Calculated properties

LDA gives Li2VNbO6 (R-3) a direction-averaged hole mass mh (harmonic mean) of 1.862 m_0.